DFT results

Q: What does HSE give for a neutral interstitial carbon atom (C_i) in tetragonal Ga4Pt3RhCa2 (#115) (30-atom simulation cell)?
A: The density of states within about 0.4 eV of the Fermi energy is 0.359 states/eV per atom.

Q: What does GGA-PBEsol give for neutral antisite scandium on the palladium sublattice (ScPd) (site 3 of 5) in tetragonal Sn3Pd12Sc (#123) (32-atom simulation cell)?
A: The density of states within about 0.4 eV of the Fermi energy is 0.409 states/eV per atom.